Computed values

formula & case & functional & remark & common logarithm of that cell's permeation coefficient in mol/(m s Pa) for a dilute gas at 25 °C \\
\hline
densified a-SiO₂ & one HF molecule, at one cell's bottleneck, in a ring of 10 Si and 10 O atoms, centred 2.1 Å from the nearest atom of the undisturbed glass, closest contact H to O 1.61 Å & transition-state theory on r2SCAN+rVV10 & not checked against measurements; the glass is a bond-switching model; may hold only below about 10^4 Pa; uncertain by an order of magnitude or more; a real film may be far more permeable & -20.3 \\